DFT results

crystal  space group  functional  result
NiHg4  Im-3m  DFT (r2SCAN)  density of states at the Fermi energy including spin-orbit interaction 0.25 per eV per atom
Al₂AuMgBa  Imm2  DFT (r2SCAN)  formation energy per atom -0.5 eV/atom
ordered Mg₀.₂₅Cd₀.₅Zn₀.₂₅O  Imma  hybrid DFT (HSE06)  calculated E_gap 1.9 eV
AlRe₃Y₂  P6₃/mmc  DFT (r2SCAN)  formation energy per atom -0.3 eV/atom
ordered Rb₀.₅Li₁.₅S  C2/m  r2SCAN shifted to the HSE06 gap  RI (long-wavelength limit) 1.89; ion-clamped dielectric constant 3.56; refractive index at 589 nm 1.95; long-wavelength birefringence 0.018; double refraction for 589 nm light 0.025; Abbe coefficient 21
MoV₄Sb₄  I4/m  DFT (r2SCAN)  Sb 5p orbital occupancy per atom 3.5; occupied Sb 5p band center relative to the Fermi level -3.21 eV
C₂H₁₀N₂O₆P₂Zn₂  P2₁/c  hybrid DFT (HSE06)  calculated E_gap 7.1 eV
CoNbTa  Fmmm  DFT (r2SCAN)  Ta 5d orbital occupancy per atom 4.0; occupied Ta 5d band center relative to the Fermi level -2.23 eV; Nb 4d orbital occupancy per atom 4.3; occupied Nb 4d band center relative to the Fermi level -2.19 eV; Co 3d orbital occupancy per atom 7.8; occupied Co 3d band center relative to the Fermi level -2.16 eV
GaInLiCl₅  C2/c  r2SCAN+rVV10  formation energy per atom -1.5 eV/atom
ZnCaSrSbP  Cmc2₁  r2SCAN+rVV10  pressure coefficient of the band gap dE_g/dP -33.1 meV/GPa; calculated band gap volume deformation potential 1.44 eV; calculated change in the smallest direct energy gap per unit volumetric strain 1.54 eV; modulus of hydrostatic compression 43.6 GPa
Ti7Mn2  C2/m  DFT (r2SCAN)  B_0 137 GPa
C₁₀H₇Br₂NO₂  P-1  r2SCAN+rVV10  E above hull 273 meV/atom; cohesive energy of the solid 5.03 eV/atom; mass per unit volume 2.19 g/cm3